WC run on ordered Mg2Sn0.25Ge0.75 in Pm-3m, No. 221 (remark: doubtful: it includes the strain energy of another functional's geometry) finished: alloy formation enthalpy from the Fm-3m parent compounds Mg2Ge and Mg2Sn = 11.80 meV/atom